1. MgP2TiS6 (C2), sheet, 1 layer: PBE+rVV10L (remark: not the ground state; doubtful) electron work function 4.37 eV
2. HfZrN2 (P-6m2), (11-20) surface, 9.5 Å film: PBEsol electron work function 3.87 eV
3. cubic HgPt$_3$(111) slab (Pm-3m), film 4.6 angstroms in thickness: PBEsol electron work function 5.28 eV
4. Si3CSn2 (Imm2), (010) surface, 11.8 Å film: AM05 electron work function 4.22 eV
5. TiNbSi4 (F222), (110) surface, 6.2 Å film: PBEsol electron work function 4.23 eV
6. Ti$_2$O, slab cut parallel to the (10-11) plane, thickness ≈ 11 Å, Ni substituted for the outermost Ti: PBE electron work function 4.27 eV
7. InSb, (010) film, about 9 Å thick, with As for the outermost Sb: PBE electron work function 4.27 eV
8. Ag, slab cut parallel to the (0001) plane, thickness ≈ 7 Å, Au substituted for the outermost Ag: PBE (remark: doubtful) electron work function 5.07 eV
9. rhombohedral Mo$_2$N(11-20) slab (R-3m), film 5.8 angstroms in thickness: LDA electron work function 4.41 eV [measured: Mo2N (phase not stated): work function = 5.33 eV]
10. orthorhombic Al$_5$Cu$_3$Ir(010) slab (Imm2), film 6.5 angstroms in thickness: PBEsol electron work function 4.61 eV
11. η2-CuAl(100) slab, film 6.0 angstroms in thickness: r²SCAN electron work function 4.26 eV
12. MnS, slab cut parallel to the (001) plane, thickness ≈ 12 Å, Cd substituted for the outermost Mn: RPBE electron work function 2.80 eV
13. fluorite-type CoSi2 (Fm-3m), (111) surface, 12.3 Å film: RPBE electron work function 4.92 eV [measured: CoSi2 (Fm-3m): work function = 4.4 eV (approximate mid-value of reported values)]
14. rutile VO$_2$(001) slab (P4$_2$/mnm), film 7.0 angstroms in thickness: PBEsol electron work function 4.71 eV [measured: VO2 (P21/c): work function = 4.81 eV]
15. orthorhombic Ta$_2$ZrC$_3$(001) slab (Immm), film 19.3 angstroms in thickness: AM05 electron work function 4.04 eV
16. Sn$_3$HfTe$_6$S$_2$, isolated sheet: HSE06 (remark: doubtful: this k-mesh is coarse for a metal) electron work function 5.46 eV